Calculated properties

| compound | space group | case | theory | energy of formation [eV] |
|---|---|---|---|---|
| Ga3AsSb2 | P3m1 | neutral Ga(As) center, 24-atom cell, chemical potentials of the pure elements | PET-MAD-S 1.6 (machine-learned potential) | 1.43 |